When Na$_2$Co$_2$O$_5$ in Ccc2, No. 37 is calculated with r2SCAN+rVV10, the calculated minimum direct band gap is 1.30 eV.

When LuBrF$_2$ in Pmmn, No. 59 is calculated with HSE06+D3, the calculated minimum direct band gap is 5.61 eV, the density ρ is 6.68 g/cm^3 and the E$_{hull}$ (compound itself excluded from the hull) is 109 meV per atom.

We ran HSE06 on NaLiCO$_3$ (lithium sodium carbonate) in P$\bar{6}$2m, No. 189 and found that its calculated minimum direct band gap is 6.32 eV.

When BaScO$_2$F in P4/mmm, No. 123 is calculated with HSE06, the calculated minimum direct band gap is 5.25 eV.